Simulation summary

When gaseous AsHCl2 (name: dichloroarsine) is calculated with binary-encounter-Bethe (BEB) theory on G0W0 levels//ωB97X-D3(BJ) (remark: not checked against measurements), the Maxwellian-averaged ionization rate coefficient at an electron temperature of 2 eV is 2.5e-16 m³/s, the Maxwellian-averaged ionization rate coefficient at an electron temperature of 3 eV is 2.3e-15 m³/s, the Maxwellian-averaged ionization rate coefficient at an electron temperature of 5 eV is 1.6e-14 m³/s and the Maxwellian-averaged ionization rate coefficient at an electron temperature of 10 eV is 8.3e-14 m³/s.